DFT results

HfVSnS6 (Cm), 2D form, 1-layer by rVV10 -> formation energy -0.9 eV per atom
Mg8PdAu2 (Immm), (001) surface, 18.7 Å film by DFT-LDA -> work function 4.1 eV
Nb2V2C3(001) (C2/m), 10.0 Å slab by r2SCAN+SOC (remark: doubtful: it includes the strain energy of another functional's geometry) -> surface energy 2.4 J/m²
KNaMg2P2 (P4mm), point defect Vac_P^{0} (site 1 of 2), 24-atom supercell by r²SCAN -> largest spin moment on one atom 0.038 μB
Re2SSe3 (P-1), 2D form, 3-layer-thick film by r2SCAN+D3(BJ) -> electron affinity 4.2 eV
Ga7P3AsSb3 (Cm), point defect O_i^{0}, 42-atom host supercell, chemical potentials taken from the elemental phases by DFT-LDA (remark: doubtful: it includes the strain energy of another functional's geometry) -> formation energy -2.4 eV
CuAgGa4As2Te4 (C222) by PET-OMAD-S+D3(BJ) (machine-learned potential) -> volume 26 Å³ per atom
Mg2SiO4 (Fd-3m), Sc substituting for Mg, 1 in 8 by r²SCAN (remark: doubtful) -> substitution energy 0.7 eV
NiCu3(110) (P4/mmm), 8.8 Å slab by MEAM (force field) -> surface energy 1.5 J/m²
RhSbS3 (P21/m), 2D form, 1-layer by DFT-LDA -> calculated band gap 0.2 eV
LiPd2 (Fd-3m) by BEEF-vdW -> density of states within about 0.4 eV of the Fermi level 0.520 states/eV per atom
Mn2Co3Al(010) (Cmmm), 11.9 Å slab by PBEsol+DMFT -> largest lasting moment of a d shell in the paramagnet 3.558 μB, largest instantaneous moment of a d shell 3.713 μB